Calculated properties

Crystal	Case	Method	Ta(central)–O(leaving) bond length [Å]	Imaginary frequency magnitude [cm-1]	Length of the forming Ta–F bond [Å]	Entering group–reaction centre–leaving group angle [deg]
first activated complex formed as HF splits the tantalum–oxygen bond of TaO(OH)2-OTaO(OH)2 (a cluster mimicking Ta2O5) in aqueous solution	1 further explicit water, etchant at 1 mol/L, a path on which the metal first binds the new group; at this point: Ta-F forms and H transfer	B3LYP-D4/C-PCM	1.912	52	3.216	75